crystal; space group; system; theory; remark; E_surf [J/m²]
tetragonal CdP2; -; (101) surface; r²SCAN; -; 0.7
Mn4Fe3Al; P4mm; (103) surface; r²SCAN; -; 2.1
AlZn2Ag2; C2/c, #15; (20-1) surface; r²SCAN; -; 0.9
Zn3Rb2S4; Ibam, #72; (001) surface; r²SCAN; may be polar; 1.1
Rh3Ca2Si5; C2/c, #15; (11-1) surface; r²SCAN; -; 1.4
NbS; P-6m2, #187; (10-11) surface; r²SCAN+rVV10; -; 1.4
TiVO4; C2221; (101) surface; r²SCAN+U+rVV10; -; 0.9
InI2Br; P1, #1; (010) surface; r²SCAN+rVV10; -; 0.2
FeMnB; C2/m, #12; (011) surface; r²SCAN; -; 2.4
Ag2GeTe2S; Cmc21, #36; (110) surface; r²SCAN+rVV10; -; 0.3
AgNb31N32; Pm-3m; (100) surface; r²SCAN; -; 1.0
Co2MoTa3; Fmm2, #42; (011) surface, spin-paired calculation; r²SCAN; -; 3.1
MoTiN2; Pnma, #62; (100) surface; r²SCAN; -; 1.9
alpha-MnAs; -; (20-23) surface; r²SCAN; -; 0.9
Zr8C3N2; C2/m, #12; (110) surface; r²SCAN; -; 2.2
TlNi3S3; P63/m; (31-40) surface, no spin; r²SCAN; perhaps lowered by a distortion; 0.2
Pt8V; I4/mmm, #139; (301) surface; r²SCAN; -; 1.8
Ba2PbAs2O8; R-3m, #166; (0001) surface; r²SCAN; -; 0.5
Zn16TeSe15; Cm; (043) surface; r²SCAN; -; 0.4
AgAlTeS; Cc; (110) surface; r²SCAN; -; 0.3
BiCaO3; P21/c, #14; (011) surface; r²SCAN+rVV10; -; 0.9
Zr5HfN3; C2/m, #12; (001) surface; r²SCAN; -; 2.3
BaAgSF; P4/nmm; (102) surface; r²SCAN; -; 0.5
melilite-type Be2Tm2GeO7; -; (100) surface; r²SCAN; -; 1.3